At the r²SCAN level, Ni$_{3}$Y$_{3}$Ca$_{2}$Si$_{7}$ (Amm2) shows a ΔE$_{f}$ of -0.8 eV per atom.

According to HSE06, CrKRbO$_{4}$ (P3m1) has a calculated band gap of 4.6 eV.

At the r²SCAN level, GaCoRh$_{2}$ (Fm$\bar{3}$m) shows a ΔE$_{f}$ of -0.4 eV per atom.

According to r2SCAN+rVV10, Tl$_{2}$Au$_{3}$Te$_{2}$ (C2/m) has an atomic volume of 28 Å3/atom.

According to HSE06, hexagonal MgCsBr3 (P63/mmc, #194) has a net spin moment of 0.0 μB per atom.

At the r²SCAN level, TiNi3-type Pd$_{3}$Th (P6$_{3}$/mmc) shows a mass density of 12.36 g/cc, an energy above the convex hull of competing phases of -100 meV/atom, an atomisation energy per atom of 5.51 eV per atom and a N(E$_{F}$) of 0.22 per eV per atom.

According to r2SCAN+U, MnPO$_{4}$ (C2/c) has a ΔE$_{f}$ of -2.3 eV per atom.

According to r2SCAN+U, MnNaF$_{4}$ (C2/c) has a mass density of 3.48 g/cc and an energy above the convex hull of competing phases of 25 meV/atom.

According to r2SCAN+U, TcMnO$_{3}$ (R3) has a ΔE$_{f}$ of -1.8 eV per atom.

According to r2SCAN+U, CoNiF$_{6}$ (R$\bar{3}$) has a maximum local magnetic moment of 1.71 Bohr magnetons, a saturation magnetisation μ_0M_s of 0.40 T and a lowest energy among non-FM spin configurations, referenced to FM of 12.9 meV per magnetic atom.

At the r²SCAN level, WNiLaNaO$_{6}$ (P2$_{1}$) shows a mass density of 7.02 g/cc, an energy above the convex hull of competing phases of -3 meV/atom and an atomisation energy per atom of 6.00 eV per atom.

According to HSE06, BeLiN (I$\bar{4}$m2) has a calculated band gap of 1.9 eV.

At the r2SCAN+rVV10 level, YbCrSb (P4/nmm) shows a ΔE$_{f}$ of -0.7 eV per atom.

According to r²SCAN, FeNi5 (P6322) has a mass density of 9.01 g/cc, an atomisation energy per atom of 4.71 eV per atom and a N(E$_{F}$) of 0.785 per eV per atom.

According to r²SCAN, HfHg (P4/nmm) has a ΔE$_{f}$ of -0.1 eV per atom.

At the r²SCAN level, monoclinic double perovskite NbNdBa$_{2}$O$_{6}$ (C2/m) shows a mass density of 6.36 g/cc and an energy above the convex hull of competing phases of -30 meV/atom. As measured, NbNdBa2O6 (Fm-3m) has a density of 6.534 g/cm³.